Calculated properties

B3LYP run on Pb4Te3S (Pm-3m) (remark: doubtful: it includes the strain energy of another functional's geometry) finished: mixing enthalpy with respect to Fm-3m PbTe and Fm-3m PbS = 62.49 meV per atom
LDA run on Pb2TeS (P4/mmm) (remark: doubtful: the cell and its end members may not have kept one structure) finished: mixing enthalpy with respect to Fm-3m PbTe and Fm-3m PbS = 89.61 meV per atom